r2SCAN with HSE06 band edges gives a substitutional Cl impurity at the O site in triclinic Cu₂WO₄ (P-1) (site 2i at 0.49 0.45 0.66) a number of unpaired electrons (q = +1) of 0.00, a number of unpaired electrons (q = 0) of 1 and a number of unpaired electrons (q = -1) of 0.00.
r2SCAN+rVV10 with HSE06 band edges predicts that Cr on In's site in In2AsP (P-4m2) has a number of unpaired electrons (q = +1) of 2 and a number of unpaired electrons (q = 0) of 3.
r2SCAN with HSE06 band edges predicts that a substitutional N impurity at the O site in monoclinic silver zinc phosphate (AgZnPO₄) (P2₁/c) (site 4e at 0.48 0.54 0.72) has a number of unpaired electrons (q = 0) of 1 and a number of unpaired electrons (q = -1) of 0.00.
r2SCAN+rVV10 with HSE06 band edges gives a substitutional As impurity at the Ge site in low-temperature germanium disulfide (Fdd2) (site 8a at 0 0 0) a number of unpaired electrons (q = +1) of 0.00, a number of unpaired electrons (q = 0) of 1 and a number of unpaired electrons (q = -1) of 0.00.
r2SCAN with HSE06 band edges predicts that a substitutional K impurity at the Ba site in hexagonal Ba₃MgSb₂O₉ (P6₃/mmc) (site 4f at 1/3 2/3 0.09) (remark: further charges may be stable) has a number of unpaired electrons (q = 0) of 1 and a number of unpaired electrons (q = -1) of 0.00.
r2SCAN+rVV10 with HSE06 band edges predicts that Sb on Sn's site in Cu2CdSnTeSe3 (Cm) has a number of unpaired electrons (q = +1) of 0.00 and a number of unpaired electrons (q = 0) of 1.
r2SCAN+rVV10 with HSE06 band edges predicts that a substitutional In impurity at the Cd site in tetragonal MgCdZn₂Se₄ (I-42m) (remark: further charges may be stable) has a number of unpaired electrons (q = +1) of 0.00 and a number of unpaired electrons (q = 0) of 1.
r2SCAN with HSE06 band edges predicts that a substitutional Co impurity at the Cu site in trigonal BaCu₂GeS₄ (P3₁21) (remark: further charges may be stable) has a number of unpaired electrons (q = +1) of 3, a number of unpaired electrons (q = 0) of 2 and a number of unpaired electrons (q = -1) of 1.
r2SCAN with HSE06 band edges predicts that H at an interstitial site in rhombohedral magnesium orthotellurate (Mg₃TeO₆) (R3) has a number of unpaired electrons (q = +1) of 0.00, a number of unpaired electrons (q = 0) of 1 and a number of unpaired electrons (q = -1) of 0.00.
r2SCAN with HSE06 band edges predicts that a substitutional Ba impurity at the Sr site in rocksalt strontium oxide has a number of unpaired electrons (q = +1) of 1 and a number of unpaired electrons (q = 0) of 0.00.
r2SCAN+rVV10 with HSE06 band edges gives an O vacancy in trigonal hafnium molybdate (P-31c) (site 12i at 0.16 0.5 0.13) (remark: further charges may be stable) a number of unpaired electrons (q = +2) of 0.00 and a number of unpaired electrons (q = +1) of 1.
r2SCAN with HSE06 band edges gives antisite Pt on the Ca sublattice in monoclinic Ca₂PtSnO₆ (P2₁/c) (remark: further charges may be stable) a number of unpaired electrons (q = +2) of 0.00, a number of unpaired electrons (q = +1) of 1 and a number of unpaired electrons (q = 0) of 0.00.
r2SCAN+rVV10 with HSE06 band edges predicts that a Cu vacancy in sulvanite-type copper vanadium telluride (P-43m) has a number of unpaired electrons (q = 0) of 1 and a number of unpaired electrons (q = -1) of 0.00.
r2SCAN with HSE06 band edges predicts that a Mo vacancy in tetragonal BaMo₄O₈(PO₄)₂ (I-42m) has a number of unpaired electrons (q = +4) of 0.00, a number of unpaired electrons (q = +2) of 0.00, a number of unpaired electrons (q = +1) of 1, a number of unpaired electrons (q = 0) of 0.00, a number of unpaired electrons (q = -1) of 1 and a number of unpaired electrons (q = -2) of 0.00.
r2SCAN+rVV10 with HSE06 band edges predicts that a substitutional O impurity at the Bi site in tetragonal BaMgBiF (P4/nmm) has a number of unpaired electrons (q = +1) of 0.00 and a number of unpaired electrons (q = 0) of 1.
r2SCAN with HSE06 band edges predicts that Cl on O's site in Zr3O3N2 (Cm) (site 2a at 0.9 0 0.55) has a number of unpaired electrons (q = +1) of 0.00, a number of unpaired electrons (q = 0) of 1 and a number of unpaired electrons (q = -1) of 0.00.
r2SCAN with HSE06 band edges predicts that a substitutional Cl impurity at the O site in orthorhombic Sr₂ZrO₄ (Pbam) (site 4g at 0.21 0.05 0) (remark: further charges may be stable) has a number of unpaired electrons (q = +1) of 0.00 and a number of unpaired electrons (q = 0) of 1.
r2SCAN+rVV10 with HSE06 band edges predicts that a substitutional N impurity at the S site in beta-potassium bismuth sulfide (remark: further charges may be stable) has a number of unpaired electrons (q = +3) of 2 and a number of unpaired electrons (q = -1) of 0.00.
r2SCAN with HSE06 band edges predicts that interstitial Mg in Rb4Mg3H10 (Cmce) (remark: further charges may be stable) has a number of unpaired electrons (q = +2) of 0.00, a number of unpaired electrons (q = +1) of 1 and a number of unpaired electrons (q = 0) of 0.00.
r2SCAN with HSE06 band edges gives antisite Ag on the Ca sublattice in orthorhombic Ca₂AgBiS₄ (Fmm2) (remark: further charges may be stable) a number of unpaired electrons (q = 0) of 1 and a number of unpaired electrons (q = -1) of 0.00.
r2SCAN with HSE06 band edges gives a substitutional Al impurity at the Si site in hexagonal Y₃CuSiS₇ (P6₃) (remark: further charges may be stable) a number of unpaired electrons (q = 0) of 1 and a number of unpaired electrons (q = -1) of 0.00.
r2SCAN with HSE06 band edges gives K on Ba's site in Ba2CaF6 (Immm) (remark: further charges may be stable) a number of unpaired electrons (q = 0) of 1 and a number of unpaired electrons (q = -1) of 0.00.
r2SCAN with HSE06 band edges gives antisite W on the Y sublattice in orthorhombic yttrium oxytungstate (Y₂WO₆) (P2₁2₁2₁) (site 4a at 0.02 0.1 0.47) a number of unpaired electrons (q = -3) of 0.00.
r2SCAN with HSE06 band edges gives antisite Nb on the Lu sublattice in monoclinic lutetium niobate (LuNbO₄) (P2/c) a number of unpaired electrons (q = +2) of 0.00, a number of unpaired electrons (q = +1) of 1, a number of unpaired electrons (q = 0) of 2 and a number of unpaired electrons (q = -1) of 3.
r2SCAN+rVV10 with HSE06 band edges predicts that a Cd vacancy in rhombohedral CdInPSe (R3m) (remark: further charges may be stable) has a number of unpaired electrons (q = +2) of 0.00, a number of unpaired electrons (q = -1) of 1 and a number of unpaired electrons (q = -2) of 0.00.
r2SCAN with HSE06 band edges predicts that an O vacancy in triclinic MgGe₂O₅ (P-1) (site 2i at 0.12 0.95 0.25) (remark: further charges may be stable) has a number of unpaired electrons (q = +2) of 0.00, a number of unpaired electrons (q = 0) of 0.00 and a number of unpaired electrons (q = -1) of 1.
r2SCAN with HSE06 band edges gives a substitutional Cl impurity at the O site in orthorhombic TlVO(SO₄)₂ (P2₁2₁2₁) (site 4a at 0.21 0.23 0.62) (remark: further charges may be stable) a number of unpaired electrons (q = +1) of 0.00 and a number of unpaired electrons (q = 0) of 1.
r2SCAN with HSE06 band edges gives a substitutional Cl impurity at the O site in monoclinic lanthanum zirconate (La₂Zr₂O₇) (C2/m) (site 2c at 0 0 0.5) a number of unpaired electrons (q = +1) of 0.00, a number of unpaired electrons (q = 0) of 1 and a number of unpaired electrons (q = -1) of 0.00.
r2SCAN+rVV10 with HSE06 band edges gives a Te vacancy in orthorhombic SrCa₃Te₄ (Cmmm) (site 4i at 0 0.25 0) (remark: further charges may be stable) a number of unpaired electrons (q = +2) of 0.00, a number of unpaired electrons (q = +1) of 1 and a number of unpaired electrons (q = 0) of 0.00.
r2SCAN with HSE06 band edges predicts that an Y self-interstitial in orthorhombic Y₃O₄Br (Cmcm) has a number of unpaired electrons (q = +3) of 0.00, a number of unpaired electrons (q = +2) of 1, a number of unpaired electrons (q = +1) of 2 and a number of unpaired electrons (q = 0) of 1.
r2SCAN+rVV10 with HSE06 band edges predicts that a substitutional Ni impurity at the In site in rhombohedral CdInAsS (R3m) has a number of unpaired electrons (q = -1) of 2.
r2SCAN with HSE06 band edges gives antisite S on the In sublattice in chalcopyrite copper indium sulfide a number of unpaired electrons (q = +1) of 0.00, a number of unpaired electrons (q = 0) of 1 and a number of unpaired electrons (q = -1) of 0.00.